Calculated properties

crystal & space group & functional & energy of mixing from AuRhGeS4 and AuRhGeSe4 in the Imma structure [meV/atom] \\
\hline
Au2Rh2Ge2Se7S & Cm & r2SCAN & 3.865 \\